DFT results

| formula | symmetry | system | theory | remark | result |
|---|---|---|---|---|---|
| Pb₆SnS₇ | R3̄m, #166 | - | PET-MAD-S 1.6 (machine-learned potential) | - | frequency of the lowest Γ-point optical mode (negative values denote imaginary frequencies) 16.86 cm⁻¹ |
| Ge₄RuP₄ | P1, #1 | +1.5% (001) biaxial strain | r2SCAN | - | frequency of the lowest Γ-point optical mode (negative values denote imaginary frequencies) 137.8 cm⁻¹ |
| NbPtAl | F-43m | - | r2SCAN | - | volumetric mass density 9.482 g/cm³; mean NN distance 2.616 Å; a 6.043 Å; mean distance between the niobium site and the 4 closest atoms 2.616 Å |
| MnPb₂ | I4/mcm, #140 | - | MACE-MPA-0 (machine-learned potential) | - | frequency of the lowest Γ-point optical mode (negative values denote imaginary frequencies) 41.07 cm⁻¹ |
| La2CrMoO8 | C2 | +3% uniaxial strain along [001] | PBEsol+DMFT | - | largest paramagnetic-state d-shell local moment at long times 1.844 Bohr magnetons; largest instantaneous d-shell moment m_inst 2.237 Bohr magnetons |
| Ca₃Cd₂Cu₂As₄ | P3̄m1, #164 | - | GAM | without LO-TO splitting | highest Γ-point phonon frequency 202 cm⁻¹ |
| Ga₃Al₂N₄P | Cm, #8 | -2% (010) biaxial strain | PET-OMat-S (machine-learned potential) | - | strain energy 9.306 meV/atom; half-trace of the in-plane stress tensor (compression negative) -5.953 GPa |
| TiFe₂Co₂Au | Imm2, #44 | +1% (001) biaxial strain | r2SCAN | doubtful | net magnetic moment μ 1.2 μ_B/atom |
| ordered Cs₀.₅Rb₁.₅TlAgTe₂ | Pm, #6 | - | HSE06 | - | calculated bandgap 1.9 eV |
| AgGaSe₂O₈ | C2/m, #12 | - | TASK | - | electron effective mass 0.50 m_0 |
| RaCu₂Cl₆ | Immm, #71 | - | PBEsol | - | DOS within ~0.2 eV of EF 0.523 states/eV per atom |
| Mg₂CuAl | Amm2, #38 | - | BLYP | doubtful: it includes the strain energy of another functional's geometry | E_f -0.1 eV per atom |